DFT results

the gas-phase reaction Zr(NH2)(OMe)3 → Zr(NH2)(OMe)2 + OMe by ωB97M(2)//PBE0-D3(BJ) (remark: not checked against measurements) -> ΔH_diss(298 K) of the bond 467.6 kJ mol⁻¹
gas-phase reaction InCl2I → InCl2 + I by CCSD(T)//PBE0-D3(BJ) (remark: not checked against measurements) -> ΔH_diss(298 K) of the bond 254.9 kJ mol⁻¹